Simulation summary

Within transition-state theory on r2SCAN+rVV10, the reaction Ta-N + NH3 → Ta-NH2 + H-N of one molecule with one Ta-N bond in Ta3N5 in the amorphous state (breaking one 1.97 Å bond, chosen for its low saddle-point energy, between an attacked Ta with 5 N ligands and a leaving N linking 3 Ta at 100° and 135° to the bond) (remark: not checked against measurements; a learned potential made the glass; other bonds change too; may be several orders of magnitude too high; the search is unsure in glasses with a metal; the attacked bond doesn't fully break; no tunnelling or back reaction) is found to have a decadic logarithm of the rate in s⁻¹, normalised per bond, with the dissolved molecules in equilibrium with 1 bar of gas at 25 °C of -1.2.